DFT results

Y3PtCd5 (space group P-6) by DFT-PBEsol -> minimum plasma frequency over all directions 2.43 eV, free-carrier plasma frequency along the direction where it is highest 4.48 eV, v_F (rms) 3.52 10⁵ m/s, ρλ figure of merit 18.5 10⁻¹⁶ Ω m², product of bulk resistivity and mean free path along the most favourable axis 10.7 10⁻¹⁶ Ω m², resistivity scaling figure of merit ρ_0 × λ (worst axis) 29.1 10⁻¹⁶ Ω m²
LiBe2AlTe4 (space group I-4, tetragonal), carriers: holes by PBEsol, with the gap widened to HSE06's -> electronic part of the relative permittivity after widening the bandgap to that of HSE06 6.4, static relative permittivity ε_r with the bandgap opened to match HSE06 8.1
CaHg2B6O12 (space group C2, monoclinic) by DFT-HSE06 -> volume per atom 12 Å³/atom
ZnP4 (space group P2_1/c, monoclinic) by DFT-HSE06 -> calculated lowest direct bandgap 0.74 eV
Sc3Ga5O12 (space group P2_1, monoclinic) by DFT-r2SCAN -> density 5.01 g/cm³, energy above the lowest-energy combination of other phases 20 meV atom⁻¹, cohesive energy (E_coh) 5.75 eV per atom
Zr2Sb (space group I4/mmm) by r2SCAN, from the optical spectrum -> ħω_p (Drude) 3.65 eV
Ba2(IO3)(OH)3 (space group P31m, trigonal) by r2SCAN+rVV10 (remark: without LO-TO splitting) -> highest-frequency Γ mode without LO–TO splitting 3752 cm⁻¹
NaSnP (space group P6_3mc, hexagonal) by r2SCAN, of the electrons alone, at long wavelengths -> refractive index (RI) 2.980, birefringence Δn 0.701
LiAl7 (space group Fm-3m, cubic) by anisotropic Eliashberg theory in r2SCAN -> T_c (anisotropic Eliashberg, r2SCAN) 0.7 K
Na3TiOF5 (space group P2_1, monoclinic) by r2SCAN, of the electrons alone, at long wavelengths -> refractive index (RI) 1.480, birefringence Δn 0.057
Li3Pd3InGe5 (space group Pbam, orthorhombic), wavelength: 800, thickness: 10 by DFT-r2SCAN -> smallest principal plasma frequency ħω_p 2.22 eV, second-largest principal plasma energy ħω_p as a fraction of the largest 0.94, optical reflectivity at a wavelength of 800 nm 66 %, plasmonic quality factor −ε_1/ε_2 at 800 nm 0.28, L* value 83, redness (a*) -1
HfGeTe4 (space group Cmc2_1, orthorhombic) by HSE06+D3 -> formation energy -0.6 eV per atom
DyMoB4 (space group Pbam, orthorhombic) by r2SCAN, at 300 K with vibrations -> r2SCAN volume at 300 K including vibrational effects 10.65 Å³/atom
SrBeH4 (space group I41/amd) by DFT-HSE06 -> calculated VBM–CBM gap 3.6 eV
CaMgNiH4 (space group P2_13, cubic), carriers: electrons by a calculation of masses (PBEsol's bands fitted to HSE06's, without spin-orbit coupling) -> smallest principal electron effective mass (HSE06) 1.69 m_e, HSE06 electron effective mass along the heaviest direction 1.69 m_e, conduction-band DOS effective mass from HSE06 6.99 m_e, assured electron DOS mass m_de calculated with the HSE06 hybrid functional 6.99 m_e, electron complexity factor (HSE06) 8.4, assured electron complexity factor (HSE06) 8.4
NbFe2Ir5 (space group I4/mmm, tetragonal) by DFT-r2SCAN -> largest atom-resolved magnetic moment 3.15 μB, saturation magnetization 0.00 T, Fermi-level spin polarization magnitude 0.0 %, FM stabilisation energy against the most favourable competing order -96 meV per magnetic atom